| crystal | symmetry | system | method | remark | vacancy trapping energy of interstitial argon neglecting zero-point energy (positive when trapping is favorable) [eV] | Ar–vacancy binding energy (relative to interstitial Ar, positive for attraction, with r2SCAN ZPE correction) [eV] |
|---|---|---|---|---|---|---|
| zirconium(III) nitride (ZrN) | Fm-3m, cubic | V_N–Ar complex, argon with 6 Zr and 12 N in its coordination shell | r²SCAN+rVV10 on rescaled r²SCAN geometries | not checked against measurements; the small cell strains the interstitial, raising its energy | 4.44 | 4.45 |